Simulation summary

HfO2 (space group Pca21), Sr on Hf's site next to a vacancy of O by HSE06 hybrid DFT (remark: the host may rearrange around Sr_Hf–v_O(+2)) => binding energy (positive if they attract) (Sr_Hf(0) + v_O(+2) → Sr_Hf–v_O(+2)) 0.93 eV